{"formula": "Sn3Ge", "sg": "P-4m2", "case": "-0.8% biaxial strain in the (001) plane", "xc": "PET-OMAD-S (machine-learned potential)", "strain energy [meV/atom]": 0.776, "avg. in-plane stress (+ = tension) [GPa]": -0.469}
{"formula": "HfSnS₂Se₂", "sg": "Cm", "case": "+0.8% biaxial strain in the (001) plane", "xc": "optB88-vdW", "strain energy [meV/atom]": 0.781, "avg. in-plane stress (+ = tension) [GPa]": 0.587}
{"formula": "ScInN2", "sg": "R-3m", "case": "+2% biaxial strain in the (0001) plane, other dimensions held", "xc": "MACE-MPA-0 (machine-learned potential)", "strain energy [meV/atom]": 12.53, "avg. in-plane stress (+ = tension) [GPa]": 7.739}
{"formula": "Ti₂N₂O", "sg": "Cmc2₁", "case": "-3% uniaxial strain along [100]", "xc": "PBE", "strain energy [meV/atom]": 4.927, "stress along the uniaxial loading direction (positive for tension) [GPa]": -2.990}
{"formula": "WZ AlAs", "case": "+3% biaxial strain in the (0001) plane", "xc": "GFN1-xTB (tight binding)", "strain energy [meV/atom]": 15.77, "avg. in-plane stress (+ = tension) [GPa]": 3.667}
{"formula": "AlB2-type YB2", "sg": "P6/mmm", "case": "+1.6% biaxial strain in the (0001) plane", "xc": "PET-OMat-S (machine-learned potential)", "strain energy [meV/atom]": 6.172, "avg. in-plane stress (+ = tension) [GPa]": 4.931}
{"formula": "CuAu-ordered GaP₀.₅As₀.₅", "case": "-3% biaxial strain in the (001) plane", "xc": "PBE", "strain energy [meV/atom]": 16.12, "avg. in-plane stress (+ = tension) [GPa]": -3.949}
{"formula": "HfO2", "sg": "P42/nmc", "case": "+4.5% shear strain between [100] and [001]", "xc": "SCAN", "strain energy [meV/atom]": 0.610, "shear stress σs [GPa]": 0.830}
{"formula": "Y₂PdInSn₄", "sg": "P4/mmm", "case": "+3% uniaxial strain along [110]", "xc": "PET-OMat-S (machine-learned potential)", "strain energy [meV/atom]": 3.805, "stress along the uniaxial loading direction (positive for tension) [GPa]": 1.593}
{"formula": "CdMg₂ZnTe₄", "sg": "P-42m", "case": "+1% uniaxial strain along [100]", "xc": "PBEsol", "strain energy [meV/atom]": 0.231, "stress along the uniaxial loading direction (positive for tension) [GPa]": 0.255}
{"formula": "rutile (TiO₂)", "case": "+0.5% biaxial strain in the (001) plane", "xc": "PBEsol", "strain energy [meV/atom]": 0.566, "avg. in-plane stress (+ = tension) [GPa]": 1.805}
{"formula": "YPbPS", "sg": "P4/mmm", "case": "-4.5% biaxial strain in the (001) plane, other dimensions held", "xc": "PBE", "strain energy [meV/atom]": 71.83, "avg. in-plane stress (+ = tension) [GPa]": -11.57}
{"formula": "Ba₂SrTi₃O₉", "sg": "Amm2", "case": "-1% biaxial strain in the (001) plane", "xc": "rigid-ion Morse (force field)", "remark": "doubtful", "strain energy [meV/atom]": 2.779, "avg. in-plane stress (+ = tension) [GPa]": -3.605}
{"formula": "ordered Sn₀.₅Ge₂.₅N₄", "sg": "Pm", "case": "+1.8% shear strain between [001] and [010]", "xc": "PBEsol", "strain energy [meV/atom]": 0.786, "shear stress σs [GPa]": 1.071}
{"formula": "ordered W₀.₇₅Mo₀.₂₅O₃", "sg": "I4mm", "case": "-0.8% uniaxial strain along [110]", "xc": "PET-OMAD-S (machine-learned potential)", "strain energy [meV/atom]": 0.585, "stress along the uniaxial loading direction (positive for tension) [GPa]": -1.600}
{"formula": "Ba₂TiSnO₆", "sg": "P4/mmm", "case": "+4.5% biaxial strain in the (001) plane", "xc": "PBE", "remark": "doubtful", "strain energy [meV/atom]": 42.91}